compound	system	theory	remark	relative energy of substitutional B, referenced to the most stable B state there [eV]
B diffusion along the coincidence interface of Mo(110) with Si-terminated 3C-SiC(111)	matched at 6:5 surface cells, rotated by 19.5°, SiC strained by 2.3% and 0.2%	RPBE	the same calculation in r2SCAN missed its lab check; an idealized interface	0.60